compound; case; functional; remark; result
low-density non-crystalline InGaZnO4 (mass density 5.24 g/cm³); "Zn atom (neighbours O at 1.91, 1.98, 2.01 and 2.09 Å; nearest metal Zn at 3.11 Å; 2.3 Å from the defect) at an O vacancy (charge +2; the missing O was bonded to 2 In and 1 Zn; nearest metals In at 2.0 Å, In at 2.1 Å, Zn at 2.3 Å, Ga at 3.1 Å and Zn at 3.2 Å)"; r2SCAN meta-GGA; "not checked against measurements; a learned potential made the glass; includes a lasting rearrangement of the glass; without the cell's charged background, about 0.2 eV higher per unit of positive charge; with the core hole its sign may differ"; "Zn 1s binding energy shift in the initial-state approximation, relative to the Zn mean in the pristine film 0.07 eV; defect-induced initial-state shift in the Zn 1s binding energy of the same atom 0.52 eV"
corundum (Al2O3); Fe-on-Al substitution, charge +2, spin 3/2, about C3 symmetry, nucleus: O with 1 Fe at 1.80 Å and 3 Al at 1.93 to 2.13 Å, 1.8 Å from the atom with the most spin, mean of 3 alike; DD-PBE0 on HSE06 geometries; -; "isotropic part of the ¹⁷O hyperfine tensor -7.34 MHz; ¹⁷O axial hyperfine parameter b with A∥ = a + 2b 7.21 MHz; e²qQ/h for ¹⁷O -6.51 MHz; spin density integrated over the atom's Voronoi cell 0.043 electrons"
pristine Ru(0001) against a methylated amorphous SiO2 model of SiOCH bearing 2.8 Si-CH3 and 1.4 OH groups per nm²; "initial uptake of bis(ethylcyclopentadienyl)ruthenium after the inhibitor CF3COOH (100 Pa; a layer with a one-molecule gap in each cell wherever it stays), 10 Pa precursor partial pressure"; transition-state theory on r²SCAN+rVV10 (no better than guessing on published processes); "this method missed its lab check on sticking probabilities; first steps on ideal surfaces, not a film's selectivity; one patch of a glass that a learned potential made; the limits are for a further step that takes 1 s or no time; the slab may have a lower form; this approach missed its lab check on selectivity"; "minimum log10 ratio of the uptake rate on Ru(0001) to that on SiOCH at 150 °C 4.6; upper limit of log10 of the uptake rate on Ru(0001) over that on SiOCH at 150 °C 8.6"
single Cl impurity on a lattice site in the uppermost plane of the stepped (10-15) surface of Ru; structural relaxation displaces chlorine from the site; BEEF-vdW on rescaled rev-vdW-DF2 geometries; the same calculation in rev-vdW-DF2 missed its lab check on pure metals; "incorporation energy of Cl in place of Ru (Cl supplied by gaseous HCl minus ½ H2, displaced atom going to crystalline Ru) -1.15 eV; solute segregation energy (zero at the corresponding site 3.9 Å deep, negative where this site is more stable) -5.55 eV"
c-Si; complex of a substitutional Ge dopant and a substitutional Se dopant, charge 0, atom: Se with 3 Si at 2.49 to 2.53 Å and 1 Ge at 2.68 Å, part of the defect; PBEsol ΔSCF on r²SCAN geometries; "such values missed their lab check, which had only other elements; one k-point can split like atoms by about 0.3 eV; less sure, as charge may have moved towards the hole"; Se 3d BE shift referenced to the selenium-on-silicon defect with charge 0 -0.08 eV
Pbcn HfO2 (111) slab in vacuum (5 cation layers); Miller indices referred to a 4.9 × 5.7 × 5.2 Å cell, under -1.5% biaxial strain, clean surfaces; r²SCAN on r²SCAN+rVV10 geometries; not checked against measurements; relative energy of the identically strained bulk counterpart (unstrained monoclinic P21/c bulk taken as zero) 116.4 meV per cation
reaction in which H2O2 in water oxidizes the silicon–germanium bond of the SiGe model cluster SiH(GeH3)2-GeH3; extra explicit H2O: 3, etchant: 1 mol/L, mechanism: one-step oxidation; ωB97M-V/SMD//B3LYP-D4; this method missed its lab check; "Gibbs free energy of the reactant complex relative to the separated reactants at 25 °C 28.8 kJ/mol; Gibbs energy of the transition state relative to the separated reactants (Si-O forms, Ge-O forms, Si-Ge breaks, O-O breaks and 3 H transfers, 25 °C) 146.0 kJ/mol; Gibbs energy ΔG of the post-reactive complex relative to the reactants at infinite separation (25 °C) -386.4 kJ/mol"
beta-Si3N4; Hf-on-Si substitution, uncharged defects at 1E20/cm3, mean over crystal directions; r²SCAN + T-matrix and Boltzmann transport; "this method missed its lab check; this method makes the pure crystal's conductivity far too high"; "κ_lat at 300 K with the defects modeled as pure mass disorder 69.0 W m-1 K-1; lattice thermal conductivity at 300 K with defect scattering from force-constant changes only 97.9 W m-1 K-1"
amorphous 2:1:2 indium-gallium-zinc oxide; "O atom (bonded to 2 In and 1 Zn; 3.45 Å from the defect) at an O vacancy (charge 0; the missing O was bonded to 2 In and 2 Zn; nearest metals Zn at 1.8 Å, In at 1.9 Å, Zn at 2.2 Å, In at 2.5 Å and In at 2.9 Å)"; HSE06 on r²SCAN geometries; "such values missed their lab check; a learned potential made the glass; it may ionize in a larger cell"; ¹⁷O C_Q 4.09 MHz
gas-phase reaction RhCl(PF3)2 → RhCl(PF3) + PF3; -; ωB97M-V//PBE0-D3(BJ); "not checked against measurements; unsure, as CCSD(T) disagrees; spin-orbit coupling is treated only roughly; a ground state's spin is unsure"; "DH_298 (bond dissociation enthalpy) 181.9 kJ/mol; Gibbs free energy change of the reaction at 298 K and 1 bar 129 kJ/mol; Gibbs free energy change of the reaction at 500 K and 1 bar 91 kJ/mol; Gibbs free energy change of the reaction at 700 K and 1 bar 54 kJ/mol"
polar dissociation of an isolated ZrClBr3 molecule to ZrClBr2⁺ and Br⁻ by electron impact; -; ωB97M-V//ωB97X-D3(BJ); not checked against measurements; Eth (thermochemical, 0 K) 8.63 eV
alpha-quartz SiO2; complex of a Mg-on-Si substitution and H at an interstitial site, charge -1, C1 symmetry, atom: the defect's H, with 1 O as neighbours; r2SCAN meta-GGA; -; "largest eigenvalue of the on-site force-constant matrix (all other atoms held fixed) 42.3 eV/Å²; on-site force constant along the intermediate principal axis (all other atoms fixed) 3.62 eV/Å²; on-site IFC (softest axis, other atoms fixed) 1.10 eV/Å²; harmonic zero-point energy difference (H minus D) 86 meV"
Al at the coincidence interface of Rh(111) with β-Si3N4(0001); one solute atom per 1.56 nm², matched at 25:3 surface cells, rotated by 30°, Si3N4 strained by 2% and 2%; DFT (PBEsol); "not checked against measurements; an idealized interface, with no sites tried inside the Si3N4"; minimum segregation energy over all sites, relative to a substitutional site in bulk Rh (negative if bound) -0.34 eV
adsorbate-free W (110) facet; N atom (bonded to 3 C, and to W of the surface) of intact adsorbed NMe3, at a coverage of 0.88/nm²; PBEsol ΔSCF on r²SCAN+rVV10 geometries; its lab check passed, but had no case like this; N 1s binding energy (referenced to the Fermi level, calibrated to one measured line) 400.44 eV
MoO(NH2) adsorbed on Mo/N-terminated β-Mo2N(001); -; RPBE//rev-vdW-DF2; the same calculation in rev-vdW-DF2 missed its lab check; formation energy referenced to solid Mo and gas-phase NH3, H2O and H2 -0.96 eV
near-surface diffusion of atomic H into the Mo(110) slab; the most weakly bound atom of an adsorbed layer of 14.3 H atoms/nm² (8 per cell), with the others left on the surface, from its most stable site up to 2.15 Å deep to that 2.15 to 4.3 Å deep, no tunneling; rev-vdW-DF2 + harmonic transition-state theory; not checked against measurements; "rate constant at 200 °C expressed as log₁₀(k/s⁻¹) 8.7; rate constant at 300 °C expressed as log₁₀(k/s⁻¹) 9.5; rate constant at 400 °C expressed as log₁₀(k/s⁻¹) 10.1"